PBE gives NbVC (P3m1) a DOS within ~0.2 eV of EF of 0.573 states/eV per atom, a Fermi-surface average of vF of 2.328 10⁵ m/s, a Voigt–Reuss–Hill shear modulus of 67.89 GPa, a Young's modulus (Voigt–Reuss–Hill average) of 184.3 GPa, a c11 of 406.7 GPa and a c12 of 133.5 GPa.
HSEsol predicts that Sc4AlInN6 (C2) has a calculated band gap of 2.2 eV.
HSE06@PBE predicts that KAlMo₂O₈ (P3̄m1) has a calculated band gap of 5.7 eV.
r2SCAN predicts that Nb₃B₄ (Immm) (-2% biaxial strain in the (001) plane) has a DOS within ~0.4 eV of EF of 0.276 states/eV per atom.
PBE gives LaPdPt₄ (Cmmm) (remark: doubtful: it includes the strain energy of another functional's geometry) a ΔH_mix relative to LaPd₅ (P6/mmm) and LaPt₅ (P6/mmm) of 4.222 meV atom⁻¹.
vdW-DF-cx gives Au substituting for Ag in Ag (Fm-3m) (1 in 27) (remark: doubtful: it includes the strain energy of another functional's geometry) a substitutional energy of -0.2 eV.
PBEsol gives a sheet of As2Se3 a unit-cell parameter a of 3.716 Å, a b of 9.388 Å and a distance between the outermost atomic planes of 5.659 Å.
PBEsol gives the point defect Sc_Mo in 2H-MoS₂ (P6₃/mmc) (substitution level 1/8) (remark: doubtful) a total spin magnetic moment of the cell of 0.234 μ_B and a maximum spin magnetic moment on a single atom of 0.052 μ_B.
PBE predicts that the (100) surface of BaCuCoAs2 (I-4m2) (8.3 Å film) has a DOS within ~0.2 eV of EF of 0.714 states/eV per atom, a spin polarisation of the electronic states near the Fermi level of -13.22 % and a maximum spin magnetic moment on a single atom of 1.090 μ_B.
PBE gives the neutral point defect V_Sb in In₄Sb₃As (P4̄3m) (pure-element reservoirs, 32-atom supercell) (remark: doubtful) a formation enthalpy of 2.0 eV.
r2SCAN gives a (112̄0)-oriented surface of KAsF₆ (R3̄) (3.7-Å-thick slab) an average nearest-neighbor distance of 1.862 Å, a height difference between the highest and lowest nuclei in the film of 2.451 Å and a shortest interatomic distance d_min of 1.740 Å.
PBE predicts that a neutral Ge vacancy (site 2 of 11) in Ge11Si (P1) (24-atom cell) has a calculated ε(lowest unoccupied) − ε(highest occupied) of 0.000 eV.